DFT results

Formula, Symmetry, Theory, Remark, Highest phonon wavenumber at q = 0 (without LO–TO splitting) [cm^-1]
RuTaCN, P3m1, SevenNet-0 (machine-learned potential), doubtful: it relaxed to a cell whose proportions differ from the given one's by over 8%; without LO-TO splitting, 520